DFT results

Cs3Sn2PbBr9 in P-3m1 / vdW-DF-C09 / mean atomic volume: 38.2 Å3/atom
ScGaO3 in C2/m, (100) surface, 12.7 Å film / DFT-PBE / CBM depth below vacuum: 3.04 eV
C1 Hf4 N3 in Cmmm, neutral Hf vacancy defect (v_{Hf}) (next to 1 C and 5 N), 32 atoms/cell / DFT-PBEsol / density of states N(E) averaged over approximately EF ± 0.4 eV: 0.210 states/eV per atom
Ga2 P1 Sb1 in P4̄m2, neutral Sb vacancy defect (v_{Sb}), 32 atoms/cell / DFT-PBE / calculated electronic gap between occupied and empty levels: 0.000 eV / calculated largest energy gap near the Fermi level: 0.227 eV